Computed values

Zn₄SSe₃ in No. 38 by DFT (PBEsol) -> conduction-band effective mass 0.11 m_0